DFT results

When the point defect Al_Co in Heusler FeCo2Si (1/16 substitution) is calculated with r²SCAN, the density of states within about 0.4 eV of the Fermi level is 0.463 states/eV per atom, the spin polarisation near the Fermi level is -40.01 %, the net spin moment of the cell is 46.43 μB and the largest spin moment on one atom is 3.115 μB.
We ran vdW-DF3-opt2 on the point defect Pb_Ta in 2H-tantalum diselenide (25% Pb doping) and found that its density of states within about 0.4 eV of the Fermi level is 0.712 states/eV per atom.
When La6CN2O3 [C2/m] is calculated with r²SCAN, the density of states within about 0.4 eV of the Fermi level is 0.242 states/eV per atom.
When the point defect Mg_Ti in GaTi2C MAX phase [P63/mmc] (1/16 substitution) is calculated with GGA-PBEsol, the density of states within about 0.4 eV of the Fermi level is 0.426 states/eV per atom.
We ran BEEF-vdW on AuAgTa16 [C2/m] and found that its density of states within about 0.4 eV of the Fermi level is 0.881 states/eV per atom.
We ran MS-B86bl on L12 Pt3Ag [Pm-3m] and found that its density of states within about 0.4 eV of the Fermi level is 0.861 states/eV per atom.
We ran GGA-PBEsol on NbSc19Ge12 [P312] (remark: doubtful: the average over energy may be far from the value at the Fermi level itself, and can even change the other way) and found that its density of states within about 0.4 eV of the Fermi level is 0.709 states/eV per atom.
We ran r²SCAN on a neutral Kr interstitial in Mg3Si2 [P4/mbm] (40-atom cell) and found that its density of states within about 0.4 eV of the Fermi level is 0.266 states/eV per atom.
We ran r²SCAN on the point defect Au_Rh in Rh4TiMg3 [P4/mmm] (1/16 substitution) and found that its density of states within about 0.4 eV of the Fermi level is 0.327 states/eV per atom.
When AgTi2 [I4/mmm] is calculated with r2SCAN+SOC, the density of states within about 0.4 eV of the Fermi level is 0.733 states/eV per atom.
We ran v2-sregTM on NiCo4Fe3B4 [Cmm2] and found that its density of states within about 0.4 eV of the Fermi level is 0.681 states/eV per atom, its spin polarisation near the Fermi level is -39.64 % and its largest spin moment on one atom is 2.273 μB.
When ordered InP0.5Sb0.5 [P-1] is calculated with r²SCAN, the density of states within about 0.4 eV of the Fermi level is 0.287 states/eV per atom.
When TaRh3 [P63/mmc] is calculated with r²SCAN, the density of states within about 0.4 eV of the Fermi level is 0.694 states/eV per atom.
When a neutral Zr vacancy (site 2 of 2) in ZrMoN2 [R-3] (48-atom cell) is calculated with HSE03, the density of states within about 0.4 eV of the Fermi level is 0.289 states/eV per atom.
We ran r2SCAN+SOC on the point defect Si_In in InAgPdHf [F-43m] (1/8 substitution) and found that its density of states within about 0.4 eV of the Fermi level is 0.342 states/eV per atom.
We ran r2SCAN+SOC on the point defect V_Se (q = 0) (site 3 of 6) in TiZrSe3Te [Pm] (supercell of 24 atoms) and found that its density of states within about 0.4 eV of the Fermi level is 0.521 states/eV per atom.
We ran GGA-PBEsol on the point defect Fe_Co in CuPdPtCo [P4mm] (1/8 substitution) and found that its density of states within about 0.4 eV of the Fermi level is 0.840 states/eV per atom, its spin polarisation near the Fermi level is -44.25 %, its net spin moment of the cell is 21.21 μB and its largest spin moment on one atom is 3.078 μB.
When Nb substituting for Cr (8-fold site) in Cr5BSi3 [P63/mcm] (1 in 20) is calculated with BEEF-vdW, the density of states within about 0.4 eV of the Fermi level is 0.920 states/eV per atom, the spin polarisation near the Fermi level is -3.70 % and the largest spin moment on one atom is 0.704 μB.
We ran HSE on the point defect In_Al in AlZn2Ag4 [Cmmm] (1/4 substitution) (remark: doubtful) and found that its density of states within about 0.4 eV of the Fermi level is 0.237 states/eV per atom.
When a neutral Ti vacancy (next to 2 Ag, 7 Al, 3 Cu and 4 Ti) in Ti4AgCu3Al4 [Amm2] (36-atom cell) is calculated with HSE, the density of states within about 0.4 eV of the Fermi level is 0.377 states/eV per atom, the spin polarisation near the Fermi level is 3.23 %, the net spin moment of the cell is 15.47 μB and the largest spin moment on one atom is 1.296 μB.
We ran HSE on the point defect Y_Zr in Ta2ZrSiC4 [P3m1] (1/4 substitution) and found that its density of states within about 0.4 eV of the Fermi level is 0.312 states/eV per atom.
When the point defect Ti_Ta in Ru5Nb2Ta [Pbam] (1/4 substitution) is calculated with HSE, the density of states within about 0.4 eV of the Fermi level is 0.344 states/eV per atom.
We ran HSE on the point defect Mn_Zr in CrB-type zirconium monosilicide (1/12 substitution) and found that its density of states within about 0.4 eV of the Fermi level is 0.271 states/eV per atom, its spin polarisation near the Fermi level is 3.38 %, its net spin moment of the cell is 3.643 μB and its largest spin moment on one atom is 4.173 μB.
We ran GGA-PBEsol on Ni3Co2Mo2Si8 [R3m] and found that its density of states within about 0.4 eV of the Fermi level is 0.450 states/eV per atom.